Simulation summary

HSE06-D3(BJ)//r2SCAN+rVV10 predicts that the reaction O-H* + SiMe(OMe)3 + H2O → O-SiMe(OMe)2* + MeOH + H2O (first ligand exchange) on α-cristobalite SiO2(101) slab with 4.9 single Si–OH groups per square nanometer of surface (1.63 nm² surface cell) (remark: r2SCAN+rVV10 missed its lab check on barriers) has an activation energy Ea measured from the adsorbed state of 1.41 eV, a TS energy relative to isolated reactants of -0.43 eV, a reverse barrier height measured from the adsorbed product state of 1.38 eV and an overall energy barrier including desorption (largest rise from any state to a subsequent one) of 1.41 eV. rev-vdW-DF2//r2SCAN+rVV10 gives the etch step (*N)SiF3 + HF(g) → *NH + SiF4(g) (HF breaking the last Si-N back bond, with a neighbouring group of the surface as the proton's relay; once the site has reacted with 2 HF; the site also has a dative bond to *NH2) on amorphous Si3N4 with NH2 and NH surface densities of 4.3 and 4.3 nm⁻² (initial coordination shell of Si: three F at 1.61, 1.61 and 1.63 Å, two N at 1.73 and 2.15 Å, rupture of the 1.73 Å bond, supercell area 1.16 nm²) (remark: r2SCAN+rVV10 missed its lab check on barriers; a barrierless path may exist; a lower path may exist; its edge-sharing tetrahedra may be unusually reactive; one patch of a glass that a learned potential made; one site of one small amorphous model; the saddle covers only part of the step; the surface is metastable, as it has a lower form) an Ea (from the adsorbed state) of 2.16 eV, a TS energy relative to isolated reactants of 1.32 eV and a reverse energy barrier ΔE‡ relative to an intermediate of 2.48 eV. rev-vdW-DF2//r2SCAN+rVV10 predicts that the reaction Si2H6(g) + H* → Si2H5* + H2(g) (exchange with a surface group; the molecule's Si atom gives one of its own H atoms to the leaving group, and takes the surface's) at a surface Ge atom on Ge(110)-H surface (surface cell area 1.36 nm²) (remark: not checked against measurements) has an Ea from the adsorbed state of 2.02 eV, an ETS relative to separated reactants of 1.78 eV, a reverse reaction barrier relative to the adsorbed product state of 2.22 eV and an overall energy barrier including desorption (largest rise from any state to a later one) of 2.02 eV. rev-vdW-DF2//r2SCAN+rVV10 predicts that the reaction O-H* + In(NMe2)3 → O-In(NMe2)2* + HNMe2 (first ligand exchange) on wurtzite-phase ZnO(0001) ALD starting surface with 5.6 bridging hydroxyls (OH) per nm² (surface cell area 1.08 nm²) (remark: r2SCAN+rVV10 missed its lab check on barriers; a more strongly bound state lies off this path; the polar slab has an unscreened field) has an Ea from the adsorbed state of 0.34 eV and an overall energy barrier including desorption (largest rise from any state to a later one) of 0.53 eV. RPBE//r2SCAN+rVV10 gives the reaction O-H* + O-Ti(NEtMe)3* → (O)2Ti(NEtMe)2* + HNEtMe (later ligand exchange; following O-H* + Ti(NEtMe)4 → O-Ti(NEtMe)3* + HNEtMe; the grafted Ti is bonded to one O of the surface) on hydroxylated anatase TiO2(001), with 4.7 terminal OH per nm² (1.28 nm² cell) (remark: r2SCAN+rVV10 missed its lab check on barriers; may be largely strain; the forward barrier counts from a state in which a bond has already changed; the starting surface has a lower form) an activation barrier from an intermediate of 0.22 eV, a barrier for the back reaction out of an intermediate of 0.17 eV and an overall energy barrier including desorption (largest rise from any state to a later one) of 0.24 eV. PBE0-D3(BJ) on r2SCAN+rVV10 geometries gives the reaction Zr-O + HBr → Zr-Br + H-O of one molecule with one Zr-O bond in amorphous phase of ZrO2 (at the bond with the lowest-energy activated complex found) (remark: barely checked against measurements; a learned potential made the glass; probably about 0.2 eV too low, to judge by coupled cluster on molecules; the search is unsure in glasses with a metal; the molecule may have easier ways to react) an Ea (from the molecule's lowest state next to the bond) of 0.07 eV. rev-vdW-DF2//r2SCAN+rVV10 gives the etch step (*GeH)(*Si)2Si(OH) + H2O(g) → (*GeH)(*Si)Si(OH)2 + *SiH (H2O breaking the Si-Si back bond) on Si0.5Ge0.5(100)-(2×1):H (one H per dimer atom) (reacting Si initially bonded to O (1.66 Å), Si (2.35 Å), Si (2.36 Å) and Ge (2.47 Å), breaking the 2.36 Å bond, cell area 1.22 nm²) (remark: r2SCAN+rVV10 missed its lab check on barriers; one random arrangement of the alloy) an Ea (from the adsorbed state) of 1.51 eV, a TS energy relative to isolated reactants of 1.05 eV and a reverse barrier height of 1.44 eV. r2SCAN+rVV10 predicts that the reaction InMe3 → InMe2* + Me* (dissociative adsorption) on clean Al(111) (surface cell area 1.10 nm²) (remark: this method missed its lab check on barriers) has an Ea from the adsorbed state of 0.07 eV, an ETS relative to separated reactants of -0.69 eV, an activation energy of the reverse reaction of 0.45 eV and an overall energy barrier (largest rise from any state to a later one) of 0.07 eV. RPBE//r2SCAN+rVV10 predicts that the reaction Ga(C2H5)2* → GaC2H5* + H* + C2H4(g) (β-hydride elimination; the group's β H atom goes to a surface In atom that is bonded to its site) at two bonded surface atoms (In-H and P-Ga(C2H5)2) on otherwise clean InP(110) (1.47 nm² cell) (remark: not checked against measurements) has a ΔE‡ (from the start of the path) of 1.75 eV, a reverse reaction barrier relative to the adsorbed product state of 0.09 eV and an overall energy barrier including desorption (largest rise from any state to a later one) of 1.75 eV. RPBE//r2SCAN+rVV10 gives the etch step *SH + *SH → *S + H2S(g) (H2S forming from SH and a neighbouring SH; once the site has reacted with 2 HF) on clean ZnS(110) in the B3 (zinc-blende) structure (surface unit cell of 1.22 nm²) (remark: not checked against measurements; a higher saddle may lie on the way; a lower path may exist; the initial surface may have a lower form; the saddle covers only a later part of the step; the saddle may be that of another motion) a ΔE‡ relative to the initial state of 1.39 eV. rev-vdW-DF2//r2SCAN+rVV10 gives the etch step *InCl2 + Cl2(g) → *InCl2-Cl + Cl (on 1 As) (Cl2 splitting its Cl-Cl bond; once the site has reacted with 2 Cl2) on InAs (110) surface, no adsorbates (surface unit cell of 1.57 nm²) (remark: not checked against measurements; a higher saddle may lie on the way; a lower path may exist; the saddle covers only a later part of the step; the saddle may be that of another motion) an Ea from the adsorbed state of 0.40 eV and a transition state energy with respect to the separated reactants of -0.26 eV. ωB97M-V//r2SCAN+rVV10 predicts that the ligand transfer F* + AlCl(CH3)2 → CH3* + AlFCl(CH3), which hands CH3 to the added Zr atom (originally bonded to 6 F) on β-ZrF4(100) with one added ZrF4 unit (1.54 nm² cell) (remark: r2SCAN+rVV10 missed its lab check on barriers; a higher saddle may lie on the way; a lower path may exist; a surface atom is also pulled from its site) has an Ea from the adsorbed state of 1.11 eV, a transition state energy with respect to the separated reactants of -0.51 eV and an activation energy of the reverse reaction, measured from the adsorbed products of 0.89 eV.